DFT results

Within r²SCAN, the Fe₂CoPd (110) surface (P4/mmm, tetragonal) (7.8 Å thick) is found to have a work function of 4.6 eV.